DFT results

According to DFT (LDA), tetragonal AgCa10Cu in I4/mmm (under biaxial strain of -1.2% in the (110) plane) has a density of states within about 0.4 eV of the Fermi level of 1.030 states/eV per atom, an energy relative to the unstrained cell of 1.205 meV/atom and a mean in-plane stress, positive in tension of -0.617 GPa.
According to HSEsol, tetragonal MgPd2Y in P4/mmm (remark: without LO-TO splitting) has a highest zone-center phonon frequency of 281 cm-1.